Calculated properties

When the (11-20) surface of rhombohedral Np2NSb in R-3m, #166 (5.0 Å film) is calculated with PBEsol, the magnetic moment is 2.1 μB/atom. We ran HSE06 on the (100) surface of orthorhombic Na2KP in Pmmn, #59 (9.8 Å film) and found that its VBM depth below vacuum is 3.3 eV. When the (10-10) surface of hexagonal Zn4Sc3Si2 in P-62m, #189 (11.1 Å film) is calculated with LDA (remark: doubtful: it includes the strain energy of another functional's geometry), the surface energy γ is 2.0 J/m^2. We ran TASK on the (010) surface of MgCd3SSe3 in Cm (4.2 Å film) and found that its calculated minimum direct band gap is 3.825 eV. We ran vdW-DF2 on tetragonal Ni2YLa2B2N3 in I4/mmm, #139 and found that its density of electronic states g(E) within roughly 0.2 eV on either side of the Fermi level is 0.479 states/eV per atom. When the (0001) surface of rhombohedral NiGeO3 in R-3, #148 (4.5 Å film) is calculated with r2SCAN+rVV10, the CBM depth below vacuum is 3.5 eV. When orthorhombic CdSiN2 in Pna2_1, #33 is calculated with r2SCAN, the lattice parameter a is 5.379 angstrom, the lattice constant b is 6.715 angstrom and the c-axis length is 5.250 angstrom. When the (100) surface of monoclinic Pb4S3Se in P2_1/m, #11 (7.9 Å film) is calculated with LDA, the calculated minimum direct band gap is 1.129 eV. When the (110) surface of cubic MoV2Ti in F-43m, #216 (6.5 Å film) is calculated with HSEsol+SOC, the calculated energy band gap is 0.0 eV. When monoclinic ZnBeTeS in Cm, #8 is calculated with PET-OMat-S (machine-learned potential), the bulk modulus B_0 is 59 GPa. When Ta substituting for Sc (8-fold site) in Sc5Si3 in P63/mcm (1 in 30) is calculated with optB88-vdW (remark: doubtful: it includes the strain energy of another functional's geometry), the substitution energy is 0.8 eV. When TaWMo2Ru2Pt2 in Cmmm is calculated with r2SCAN, the density of electronic states g(E) within roughly 0.4 eV on either side of the Fermi level is 0.617 states/eV per atom and the excess enthalpy over a mechanical mixture of Pmmm WMoRuPt and Pmmm TaMoRuPt is -3.106 meV per atom. When orthorhombic Sn3TiO8 in Immm, #71 is calculated with HSE06 (remark: doubtful), the effective mass of electrons is 0.43 m0. When V substituting for W in a sheet of WOF3 (1 in 4) is calculated with r2SCAN, the lattice parameter a is 5.478 angstrom, the lattice constant b is 5.499 angstrom, the separation of the outermost nuclei along the surface normal is 3.639 angstrom, the average bond length at the dopant site (6 nearest neighbors) is 1.907 angstrom and the change in the in-plane area per atom is -1.315 %. We ran PBEsol on the (010) surface of monoclinic In4Ba3Ge2 in C2/m, #12 (4.8 Å film) and found that its work function φ is 2.7 eV. When tetragonal Sr3BaSb2O in I4mm, #107 is calculated with r2SCAN+D4, the effective mass of electrons is 0.23 m0. When Va_Se× (site 2 of 9) in trigonal Pt5Se9Te in P3m1, #156 (60-atom cell) is calculated with rVV10, the density of electronic states g(E) within roughly 0.4 eV on either side of the Fermi level is 0.339 states/eV per atom. When the (100) surface of tetragonal RhCuSrSb2 in P4/nmm, #129 (9.1 Å film) is calculated with r2SCAN, the work function φ is 4.0 eV. We ran HISS on the (010) surface of HfPd8Al2 in Immm (10.3 Å film) and found that its density of electronic states g(E) within roughly 0.2 eV on either side of the Fermi level is 0.187 states/eV per atom. We ran v2-sregTM on Cd_Ca in tetragonal Au2Mg2Ca in I4/mmm, #139 (1 in 5) and found that its density of electronic states g(E) within roughly 0.4 eV on either side of the Fermi level is 0.400 states/eV per atom. When rhombohedral Cu4C4N4Se3S in R3m, #160 is calculated with HSE06, the harmonic mean of the directional hole effective masses is 0.568 m0 and the excess enthalpy over a mechanical mixture of R3m CuCNS and R3m CuCNSe is 1.245 meV per atom. When Ga_Si (site 1 of 2) in monoclinic Co4Mo4GeSi3 in C2, #5 (1 in 9) is calculated with r2SCAN+SOC, the density of electronic states g(E) within roughly 0.4 eV on either side of the Fermi level is 0.671 states/eV per atom. We ran LDA on monoclinic Sr4Si3GeF4 in Pm, #6 (remark: doubtful: it includes the strain energy of another functional's geometry) and found that its formation energy per atom is -2.4 eV atom⁻¹. When the (11-20) surface of trigonal Pb2K2AsSb in P3m1, #156 (6.6 Å film) is calculated with LDA, the VBM depth below vacuum is 3.7 eV. We ran PBEsol on the (101) surface of tetragonal MnNb2Ta2 in I4/mmm, #139 (12.4 Å film) and found that its work function φ is 3.5 eV. When an atomically thin sheet of trigonal H2P2ZrO6 in P-3, #147 (1 layer) is calculated with r2SCAN+D3(BJ) (remark: doubtful), the harmonic mean of the directional hole effective masses is 6.508 m0. When a neutral Sb vacancy in Rb5AgSb2 in R-3m (32-atom cell) is calculated with MS-PBEl (remark: doubtful: the moment doesn't fit the electron count, so bands are partly filled on this k-mesh), the net spin magnetic moment per cell is 0.750 Bohr magnetons and the largest on-site spin moment is 0.008 Bohr magnetons. We ran HSE06 on the (001) surface of trirutile Bi2MgO6 (14.7 Å film) and found that its CBM depth below vacuum is 6.1 eV. We ran r2SCAN on tetragonal Rh4CoCr2V in I4/mmm, #139 (remark: doubtful: it includes the strain energy of another functional's geometry) and found that its excess enthalpy over a mechanical mixture of I4/mmm VCr2Rh5 and I4/mmm VCr2Co5 is 28.43 meV per atom. We ran PBEsol on trigonal Al2WV3C2 in P3m1, #156 and found that its formation energy per atom is -0.5 eV atom⁻¹. We ran r2SCAN+D3(BJ) on monoclinic SnPdSe3 in P2_1/m, #11 and found that its lattice parameter a is 6.566 angstrom, its lattice constant b is 3.823 angstrom, its c-axis length is 9.142 angstrom, its mass density is 6.687 g cm⁻³, its mean nearest-neighbor separation is 2.579 angstrom and its lattice parameter β (conventional cell) is 90.03 degrees. We ran r2SCAN on a (110) thin film of Au4PdCa5 (about 8 Å thick, with Ag for the outermost Au) and found that its density of electronic states g(E) within roughly 0.2 eV on either side of the Fermi level is 0.588 states/eV per atom.